Calculated properties

PBE run on MgO₃Ti (space group P4mm) (remark: doubtful) finished: harmonic mean of the directional hole effective masses = 1.425 m_e
LDA run on NbSe₂, two-dimensional structure finished: frequency of the lowest Γ-point optical mode (negative values denote imaginary frequencies) = 131.8 cm-1